Calculations on cubic perovskite calcium stannate (No. 221) with DFT-r2SCAN yield an energy of formation of -2.33 eV per atom.

Calculations on CuZr$_5$Sb$_3$ (No. 193) with DFT-r2SCAN yield an energy of formation of -0.78 eV per atom.

With r²SCAN+D4, we obtain for Ga$_3$Cu$_2$Se$_4$Br$_3$ (No. 6) an energy of formation of -0.65 eV per atom.

With DFT-r2SCAN, we obtain for Mg$_4$BaSi$_2$ (No. 136) an energy of formation of -0.25 eV per atom.

With DFT (LDA), we obtain for Zr2PCl2 (R-3m) an energy of formation of -1.77 eV per atom.

Experimentally, InP (F-43m) has a formation enthalpy of -88.7 kJ/mol (298 K). Calculations on WZ indium phosphide with DFT-HSE06 yield an energy of formation of -0.33 eV per atom.

With DFT-HSE06, we obtain for Sn$_2$CsO$_3$F$_3$ (No. 216) an energy of formation of -2.14 eV per atom.

Calculations on Ga$_2$IBr (No. 8) with r²SCAN+D4 yield an energy of formation of -0.50 eV per atom.

In experiments on GaP (F-43m), the formation enthalpy is -24.9 kcal/mol, or -0.54 eV/atom (sphalerite, 298 K, from cell with black phosphorus, emf). Calculations on zinc-blende GaP (F-43m) with DFT-r2SCAN yield an energy of formation of -0.53 eV per atom.

Calculations on zinc-blende GeSi (No. 216) with r²SCAN+rVV10 yield an energy of formation of 0.01 eV per atom.

With r²SCAN+rVV10, we obtain for CsCuMnTe2 (I-4m2) an energy of formation of -0.76 eV per atom.

Calculations on CeLiB (No. 189) with DFT-r2SCAN yield an energy of formation of 0.08 eV per atom.

With DFT-r2SCAN, we obtain for NaTmTl2 (P4/mmm) an energy of formation of -0.32 eV per atom.

With DFT-r2SCAN, we obtain for WKRbO$_4$ (No. 12) an energy of formation of -2.37 eV per atom.

With DFT-PBEsol, we obtain for Pd$_2$MgCa$_6$Sr (No. 225) an energy of formation of -0.24 eV per atom.

Calculations on Hg$_2$SrGeF$_6$ (No. 225) with DFT-r2SCAN yield an energy of formation of -2.50 eV per atom.

With DFT-r2SCAN, we obtain for Ba2CaCl6 (P-62m) an energy of formation of -2.85 eV per atom.

Calculations on Bi$_2$Au$_3$Rb$_3$ (No. 166) with DFT-r2SCAN yield an energy of formation of -0.44 eV per atom.

With DFT-PBE, we obtain for Ni$_2$Ac$_2$I (No. 166) an energy of formation of -0.70 eV per atom.

With DFT-r2SCAN, we obtain for Nb2Si (I4/mcm) an energy of formation of -0.63 eV per atom.

Calculations on PbHgSnTe3 (R3m) with r²SCAN+rVV10 yield an energy of formation of -0.28 eV per atom.

When NaNbO3 (Pbcm) is measured, the formation enthalpy is -1315.9 kJ/mol, or -2.7277 eV/atom (298 K). With r²SCAN+rVV10, we obtain for NaNbO3 (R3c) an energy of formation of -2.78 eV per atom.

With DFT-r2SCAN, we obtain for Y$_2$LaSi$_2$ (No. 65) an energy of formation of -0.65 eV per atom.

Experimentally, SiP (Cmc21) has a formation enthalpy of -0.325 eV/atom. With DFT-r2SCAN, we obtain for SiP (F-43m) an energy of formation of 0.24 eV per atom.

Calculations on InHfTaN4 (Ima2) with DFT-r2SCAN yield an energy of formation of -1.15 eV per atom.

With optB86b-vdW, we obtain for thulium oxyiodide (No. 129) an energy of formation of -2.88 eV per atom.

Calculations on Ga$_4$Pt$_2$Li (No. 166) with DFT-r2SCAN yield an energy of formation of -0.66 eV per atom.

Calculations on beta-thallium tellurite with DFT-r2SCAN yield an energy of formation of -0.99 eV per atom.

With DFT-r2SCAN, we obtain for Rb$_3$CO$_3$F (No. 167) an energy of formation of -2.12 eV per atom.

Calculations on LiBe2BS4 (I-4) with DFT-r2SCAN yield an energy of formation of -0.99 eV per atom.

With r²SCAN+rVV10, we obtain for Tl$_5$Th$_3$ (No. 63) an energy of formation of -0.28 eV per atom.

With r²SCAN+rVV10, we obtain for BaNbN2 (P4/nmm) an energy of formation of -1.21 eV per atom.